First-principles data

DFT (PBEsol) run on intermetallic NbRhPb (space group F-43m) finished: bulk modulus = 161 GPa
hybrid DFT (HSE06) run on intermetallic Au₅Al (space group P4/mmm) (remark: doubtful: it relaxed to a cell whose proportions differ from the given one's by over 8%) finished: theoretical band gap = 0.00 eV
B1WC run on Ba₃Ag₂Cd₂As₄ (barium silver cadmium arsenide) (space group P-3m1) finished: theoretical smallest direct gap = 0.633 eV
DFT (r2SCAN) run on ZnMg₃Si₂O₈ (space group Cm) (remark: without LO-TO splitting) finished: highest zone-center phonon = 880 cm-1